Simulation summary

| Crystal | Case | Functional | Remark | Log10 of the equilibrium fractional coverage by the intact molecule, ignoring reactions (250 °C) |
|---|---|---|---|---|
| clean Pt(111) | tetrakis(dimethylamido)hafnium adsorbed on a full inhibitor layer of acetic acid (bound by AcOH → C2H3O2* + ½ H2; 7.2 per nm²), less one molecule per cell,, at a gas pressure of 10 Pa, in a 1.67 nm² simulation cell | transition-state theory on optB88-vdW//r2SCAN+rVV10 | not checked against measurements; the inhibitors move aside, over an unknown barrier; with estimated vibrations | -3.9 |